First-principles data

DFT-LDA run on Zn6Pt3CuMg2 in Imm2, orthorhombic (remark: doubtful: it includes the strain energy of another functional's geometry) finished: energy of mixing from MgPt2Zn3 and MgCu2Zn3 in the P6/mmm structure = -15.28 meV/atom